Computed values

Q: What does LDA on r2SCAN+rVV10 geometries give for a substrate-free ZrO2 film 6 cation layers thick, cut parallel to the (-111) plane of the monoclinic P21/c crystal (bare, doped with 1 La for Zr and 1 F for O per 44 Å² cell, dopants in the outermost cation layer) (remark: not checked against measurements)?
A: The E_sol(La), hexagonal La2O3 and HF consumed, monoclinic ZrO2 and H2O released is -2.443 eV per La and the change in vacuum-level discontinuity on dopant incorporation (surface near the dopants minus remote surface) is -0.74 eV.

Q: What does r2SCAN+rVV10 give for a polar o-phase (Pca21) HfO2 (100) film with 6 layers of metal ions and vacuum on both sides (polar axis c, 1×2 cell, bare, doped with 1 La for Hf and 1 F for O per 51 Å² cell, dopants in the middle layers) (remark: not checked against measurements)?
A: The E_sol(La), hexagonal La2O3 and HF consumed, monoclinic HfO2 and H2O released is -0.102 eV per La and the magnitude of the dopant-induced change in the vacuum potential step across the slab is 0.11 eV.